We ran PBEsol on HSE06 geometries on Ga on Al's site next to a vacancy of Al in wurtzite AlN (P63mc) (charge 0, spin 3/2, about Cs symmetry, nucleus: N with 3 Al at 1.86 to 1.88 Å, with the most spin, mean of 2 alike) and found that its ¹⁴N isotropic hyperfine coupling constant is 7.59 MHz, its dipolar hyperfine coupling T of ¹⁴N (A∥ = A_iso + 2T) is 9.28 MHz, its CQ(¹⁴N) is 4.00 MHz and its Voronoi spin population of the atom is 0.628 electrons.
We ran HSE06 hybrid DFT on Mn on Ga's site next to Zn on Ga's site in wurtzite GaN (P63mc) (charge 0, spin 3/2, about Cs symmetry, nucleus: N with 1 Mn at 1.81 Å, 2 Ga at 1.97 Å and 1 Zn at 2.13 Å, 1.81 Å from the atom with the most spin) and found that its ¹⁴N isotropic hyperfine coupling constant is -4.43 MHz, its dipolar hyperfine coupling T of ¹⁴N (A∥ = A_iso + 2T) is -2.29 MHz, its CQ(¹⁴N) is 1.46 MHz, its quadrupole asymmetry parameter is 0.10, its Voronoi spin population of the atom is -0.124 electrons and its s-orbital spin population in the atom's PAW sphere is -0.007 electrons.
When C on B's site next to a vacancy of B in BN (F-43m) (charge -1, spin 1/2, about Cs symmetry, nucleus: N with 4 B at 1.56 to 1.59 Å, 2.44 Å from the atom with the most spin, mean of 2 alike) is calculated with DD-PBE0 on HSE06 geometries, the ¹⁴N isotropic hyperfine coupling constant is 7.94 MHz, the dipolar hyperfine coupling T of ¹⁴N (A∥ = A_iso + 2T) is 2.56 MHz, the CQ(¹⁴N) is 0.15 MHz and the Voronoi spin population of the atom is 0.040 electrons.